[r2SCAN on HSE06 geometries] wurtzite GaN in P63mc, Sn on Ga's site next to a vacancy of N, charge +1, spin 1/2, about C1 symmetry, nucleus: Ga with 3 N at 1.92 to 1.96 Å, with the most spin: quadrupole coupling eQVzz/h of ⁶⁹Ga = 41.6 MHz, net spin on the atom (in its Voronoi cell) = 0.176 electrons